Simulation summary

[ωB97M-V//ωB97X-D3(BJ)] gas-phase protolysis MoH2Cp2 + HI → MoHCp2I + H2: Eckart-barrier tunneling enhancement factor at the highest saddle point at 100 °C = 1.3, Eckart-barrier tunneling enhancement factor at the highest saddle point at 200 °C = 1.2, Eckart-barrier tunneling enhancement factor at the highest saddle point at 300 °C = 1.1, Eckart-barrier tunneling enhancement factor at the highest saddle point at 400 °C = 1.1
[ωB97M-V//ωB97X-D3(BJ)] gas-phase reaction HN(CH3)2 + Si(OCH3)(OSiH3)3 → Si(OH)(OSiH3)3 + N(CH3)3, second reactant: a molecular model of a methoxy group; surface modeled: silica: Eckart-barrier tunneling enhancement factor at the highest saddle point at 100 °C = 1.4, Eckart-barrier tunneling enhancement factor at the highest saddle point at 200 °C = 1.2, Eckart-barrier tunneling enhancement factor at the highest saddle point at 300 °C = 1.1, Eckart-barrier tunneling enhancement factor at the highest saddle point at 400 °C = 1.1
[ωB97M-V//ωB97X-D3(BJ)] silylation channel of the gas-phase RhCl(CO)2 + Si2H6 reaction leading to Rh(SiH3)(CO)2 + SiH3Cl: Eckart-barrier tunneling enhancement factor at the highest saddle point at 100 °C = 1, Eckart-barrier tunneling enhancement factor at the highest saddle point at 200 °C = 1, Eckart-barrier tunneling enhancement factor at the highest saddle point at 300 °C = 1, Eckart-barrier tunneling enhancement factor at the highest saddle point at 400 °C = 1
[ωB97M-V//ωB97X-D3(BJ)] gas-phase reaction Al(CH3CH(CH3)O)(CH3)2 + SiH(OSiH3)3 → Al(Si(OSiH3)3)(CH3CH(CH3)O)(CH3) + CH4, second reactant: a molecular model of a hydride; surface modeled: silica (remark: another of the model's groups binds in the highest saddle, which may lie too low): Eckart-barrier tunneling enhancement factor at the highest saddle point at 100 °C = 2.9, Eckart-barrier tunneling enhancement factor at the highest saddle point at 200 °C = 1.9, Eckart-barrier tunneling enhancement factor at the highest saddle point at 300 °C = 1.5, Eckart-barrier tunneling enhancement factor at the highest saddle point at 400 °C = 1.3
[ωB97M-V//ωB97X-D3(BJ)] vapor-phase ligand redistribution WF6 + Al(N(CH3)2)3 → W(N(CH3)2)F5 + Al(N(CH3)2)2F: Eckart-barrier tunneling enhancement factor at the highest saddle point at 100 °C = 1, Eckart-barrier tunneling enhancement factor at the highest saddle point at 200 °C = 1, Eckart-barrier tunneling enhancement factor at the highest saddle point at 300 °C = 1, Eckart-barrier tunneling enhancement factor at the highest saddle point at 400 °C = 1
[ωB97M-V//ωB97X-D3(BJ)] gas-phase reaction HfCp2Cl2 + SiF(OH)(OSiH3)2 → Hf(OSiF(OSiH3)2)CpCl2 + CpH, second reactant: a molecular model of a silanol beside a fluoride; surface modeled: silica: Eckart-barrier tunneling enhancement factor at the highest saddle point at 100 °C = 2.8, Eckart-barrier tunneling enhancement factor at the highest saddle point at 200 °C = 1.9, Eckart-barrier tunneling enhancement factor at the highest saddle point at 300 °C = 1.5, Eckart-barrier tunneling enhancement factor at the highest saddle point at 400 °C = 1.4
[ωB97M-V//ωB97X-D3(BJ)] the gas-phase protolysis IrCp(CO)2 + CH3OH → Ir(CH3O)(CO)2 + CpH: Eckart-barrier tunneling enhancement factor at the highest saddle point at 100 °C = 1, Eckart-barrier tunneling enhancement factor at the highest saddle point at 200 °C = 1, Eckart-barrier tunneling enhancement factor at the highest saddle point at 300 °C = 1, Eckart-barrier tunneling enhancement factor at the highest saddle point at 400 °C = 1
[ωB97M-V//ωB97X-D3(BJ)] gas-phase ligand-exchange reaction SiF4 + Zn(C2H5)2 → SiF3CH2CH3 + Zn(C2H5)F: Eckart-barrier tunneling enhancement factor at the highest saddle point at 100 °C = 1, Eckart-barrier tunneling enhancement factor at the highest saddle point at 200 °C = 1, Eckart-barrier tunneling enhancement factor at the highest saddle point at 300 °C = 1, Eckart-barrier tunneling enhancement factor at the highest saddle point at 400 °C = 1